First-principles data

Q: What does RPA@r²SCAN give for ordered In₀.₅Ga₀.₅Se (P4/mmm)?
A: The mixing enthalpy with respect to Fm3̄m InSe and Fm3̄m GaSe is 25.23 meV per atom.

Q: What does mBEEF give for rubidium sodium rhodium chloride (Rb₂NaRhCl₆) (P3̄m1) (remark: doubtful: it includes the strain energy of another functional's geometry)?
A: The formation energy from the elements is -1.71 eV per atom.

Q: What does rev-vdW-DF2 give for a W-for-Zr substitution in cobalt zirconium silicide (Co₂ZrSi₂) (I4/mmm) (sublattice concentration 1/5)?
A: The DOS within ~0.4 eV of EF is 0.578 states/eV per atom.

Task: estimate the HSE06+D3(BJ) result for a Sb-for-Te substitution (site 3 of 3) in Hf₃S₅Te₃Zr (P3m1) (sublattice concentration 1/12).
Answer: DOS within ~0.4 eV of EF 0.146 states/eV per atom